First-principles data

formula, symmetry, system, theory, average DOS within approximately ±0.2 eV of the Fermi level [states/eV per atom], mean magnitude of the group velocity on the Fermi surface [10⁵ m/s], elastic strain energy [meV/atom], "uniaxial stress (+ tensile, − compressive) [GPa]"
B19 MoRh, Pmma, -2.4% uniaxial strain along [100], DFT (PBEsol), 0.810, 4.840, 12.88, -11.81